Calculated properties

According to r²SCAN, BiCa2Rh2 (C2/c, #15) has a magnetic moment of 0.00 μB/atom.
At the GGA-PBE level, InLi3 (C2/m, #12) shows a magnetic moment of 0.00 μB/atom.
At the r2SCAN+rVV10 level, Cl6Cs2NaPb (Fm-3m, #225) (remark: the magnetic order is undecided) shows a magnetic moment of 0.00 μB/atom.
At the r2SCAN+rVV10 level, Bi2CdO2Se2 (P4_2/nmc, #137) shows a magnetic moment of 0.00 μB/atom.
According to r²SCAN, LuBiF6 (Pmc21) has a magnetic moment of 0.00 μB/atom.
At the r²SCAN level, Ag2CaF8Zr (I-4, #82) shows a magnetic moment of 0.00 μB/atom.
At the r2SCAN+U level, CoCs2F6Tl (Fm-3m, #225) shows a magnetic moment of 0.00 μB/atom.
At the GGA-PBE level, Cl6Cs2HgPd (I4/mmm, #139) shows a magnetic moment of 0.00 μB/atom.
At the GGA-PBE level, Ca2Rh3Sc (R-3m, #166) shows a magnetic moment of 0.00 μB/atom.
According to r²SCAN, InIr2Y (Fm-3m, #225) has a magnetic moment of 0.00 μB/atom.
At the r²SCAN level, Sc3Ni2Al3Ge (P-6) shows a magnetic moment of 0.00 μB/atom.
At the r2SCAN+U+rVV10 level, Ca2CoO6Ru (C2/m, #12) shows a magnetic moment of 0.00 μB/atom.
At the r2SCAN+U level, AlBi2FeO6 (R3, #146) shows a magnetic moment of 0.00 μB/atom.
At the r²SCAN level, Ca2Mn2NiSi3 (P4/nmm, #129) shows a magnetic moment of 0.00 μB/atom.
At the r²SCAN level, BaNb2O6 (Amm2) shows a magnetic moment of 0.00 μB/atom.
At the r²SCAN level, Mn4Ni3As4 (P-43m) shows a magnetic moment of 1.47 μB/atom.